Calculated properties

BEEF-vdW predicts that the (010) surface of TaNbNi2Al4 [Cm] (3.8 Å film) has a density of states within about 0.2 eV of the Fermi energy of 0.802 states/eV per atom.
hybrid DFT (HSE06) predicts that ZrIrAs (10-10) [P-62m] (22.7 Å thick layer) has a density of states within about 0.2 eV of the Fermi energy of 0.340 states/eV per atom.
r²SCAN+SOC gives the (100) surface of Rh2Pd [I4/mmm] (4.0 Å film) a density of states within about 0.2 eV of the Fermi energy of 1.806 states/eV per atom.
HISS gives RhPd5 [Cmmm] a density of states within about 0.2 eV of the Fermi energy of 1.011 states/eV per atom.
DFT (LDA) gives ordered Ba0.75Ca0.25 [P-6m2] a density of states within about 0.2 eV of the Fermi energy of 1.609 states/eV per atom and an average band velocity magnitude at EF of 1.797 10⁵ m/s.
DFT (r2SCAN) predicts that a thin (11-20)-oriented layer of Pt2Ag (roughly 12 Å in thickness, a {110} face of the cubic parent, outermost silver substituted with gold) has a density of states within about 0.2 eV of the Fermi energy of 1.093 states/eV per atom.
DFT (r2SCAN) predicts that VPd2 [Immm] has a density of states within about 0.2 eV of the Fermi energy of 0.780 states/eV per atom and an average band velocity magnitude at EF of 4.276 10⁵ m/s.
hybrid DFT (HSE06) gives Pd2AsTe (11-20) [P-6m2] (9.9 Å thick layer) (remark: doubtful) a density of states within about 0.2 eV of the Fermi energy of 0.354 states/eV per atom.
DFT (LDA) gives the (101) surface of BaFe2Si2 [I4/mmm] (15.2 Å film) a density of states within about 0.2 eV of the Fermi energy of 0.927 states/eV per atom, a spin polarisation of the electronic states near the Fermi level of -35.05 % and a maximum local spin moment of 1.944 μB.
mTASK gives the (10-10) surface of Sc3NiAu2 [P-3m1] (8.0 Å film) a density of states within about 0.2 eV of the Fermi energy of 0.559 states/eV per atom.
DFT (LDA) predicts that Ca2GaSi [Amm2] has a density of states within about 0.2 eV of the Fermi energy of 0.355 states/eV per atom and an average band velocity magnitude at EF of 3.954 10⁵ m/s.
DFT (PBEsol) gives RhNi4 [I4/m] a density of states within about 0.2 eV of the Fermi energy of 1.402 states/eV per atom, a spin polarisation of the electronic states near the Fermi level of -51.17 %, an arithmetic mean of the Voigt and Reuss shear moduli of 109.4 GPa, a polycrystalline Young's modulus (Hill) of 284.3 GPa, an elastic modulus C11 of 356.4 GPa and an elastic modulus C12 of 161.1 GPa.
optB88-vdW gives Hf4In2BN (10-10) [P-3m1] (14.4 Å thick layer) a density of states within about 0.2 eV of the Fermi energy of 0.569 states/eV per atom.
DFT (PBEsol) gives a thin (0001)-oriented layer of Co2AlGe2 (film thickness ~9 Å, plane indexed on the ordered lattice, Sn replacing the outermost Ge atoms) a density of states within about 0.2 eV of the Fermi energy of 0.676 states/eV per atom.
hybrid DFT (HSE06) gives Sc2RuGeSi [C2/m] a density of states within about 0.2 eV of the Fermi energy of 0.362 states/eV per atom.
r²SCAN+rVV10 gives an isolated sheet of MnAlTe4 [P2/m] (2L) (remark: doubtful) a density of states within about 0.2 eV of the Fermi energy of 0.405 states/eV per atom.